DFT results

Crystal & Space group & Case & Functional & Remark & top zone-centre optical mode [cm⁻¹] \\
\hline
Sn$_{3}$ZrS$_{7}$Se & P3m1 & +3.38% shear strain between [11-20] and [1-100] & rVV10 & without LO-TO splitting & 328 \\